Calculated properties

Ag substituting for Ni (10-fold site) in CoNi3GeSi3 [Pmm2] (1 in 12) was studied in BEEF-vdW (remark: doubtful: it includes the strain energy of another functional's geometry), where its energy of substitution equals 2.31 eV.
C substituting for O in La5Sn3O [P63/mcm] (1 in 4) was studied in DFT-r2SCAN, where its electronic density of states near the Fermi level (within about 0.4 eV) equals 0.505 states/eV per atom.
Within optB88-vdW, the (010) surface of In3Al2N3P2 [Cm] (3.6 Å film) is found to have an ionization potential (IP) of 5.55 eV.
Within r²SCAN+rVV10, BiScSb<sub>2</sub>Se<sub>6</sub> [Cm, no. 8] (remark: doubtful: it includes the strain energy of another functional's geometry) is found to have a ΔH<sub>f</sub> of -0.72 eV atom⁻¹.
NiCo<sub>4</sub>PdCu<sub>2</sub> [P4/mmm, no. 123] was studied in v2-sregTM, where its electronic density of states near the Fermi level (within about 0.4 eV) equals 0.942 states/eV per atom, its electron spin polarization in an energy window around E<sub>F</sub> equals -66.24 % and its largest atomic spin magnetic moment equals 1.845 Bohr magnetons.
A (110) film of BaSrIn (about 14 Å thick, with La for the outermost Ba) was studied in DFT-r2SCAN, where its electronic density of states near the Fermi level (within about 0.2 eV) equals 1.248 states/eV per atom.
Within HSE12, an ultrathin sheet of RhInF<sub>6</sub> [C2/m, no. 12] (N = 3 layers) (remark: doubtful) is found to have a harmonic average of the effective mass of holes over crystal directions of 4.636 m_0.
An Au<sub>Cu</sub> center in Cu<sub>2</sub>CaO<sub>3</sub> [Pmmn, no. 59] (1 out of 16) was studied in DFT (LDA) (remark: doubtful: the cells may differ in a second way, such as a distortion that only some of them made, so their differences needn't come from the stated change), where its electronic density of states near the Fermi level (within about 0.4 eV) equals 0.262 states/eV per atom.